Calculated properties

monoclinic zirconium oxide, H–Al defect pair (Hᵢ–Al_Zr), charge -1, spin 1/2, about C1 symmetry, nucleus: Zr with 7 O at 2.07 to 2.32 Å, 3.32 Å from the atom with the most spin; DD-PBE0 on HSE06 geometries (remark: hardly checked against measurements for such a metal; this charge is never the stable one; much of the isotropic part may be the PAW potential's error; the isotropic part is numerically unsure by about 3 MHz; the orbital term is left out, and may be large; the isotropic part lacks core polarization); isotropic hyperfine parameter a for zirconium-91: 15.1 MHz
alpha-quartz silicon dioxide (P3₂21, no. 154), Zr–S defect pair (Zr_Si–S_O), charge +1, spin 1/2, about C1 symmetry, nucleus: Zr with 5 O at 1.90 to 2.57 Å and 1 S at 2.75 Å, part of the defect, 2.75 Å from the atom with the most spin; DD-PBE0 on HSE06 geometries (remark: the isotropic part is numerically unsure by about 3 MHz; the isotropic part lacks core polarization); isotropic hyperfine parameter a for zirconium-91: 11.5 MHz
hafnium zirconate (Pc, no. 7), S-on-O substitution (S_O), polar orthorhombic phase, Hf and Zr in alternate (001) planes, charge +1, spin 1/2, on the O site with 2 Hf and 1 Zr at a mean 2.11 Å, about C1 symmetry, nucleus: Zr with 6 O at 2.03 to 2.35 Å and 1 S at 2.50 Å, 2.5 Å from the atom with the most spin; r2SCAN on HSE06 geometries (remark: this charge is never the stable one; the isotropic part is numerically unsure by about 3 MHz; the isotropic part lacks core polarization; in a test radical the isotropic part was over 25% off the all-electron value); isotropic hyperfine parameter a for zirconium-91: 8.05 MHz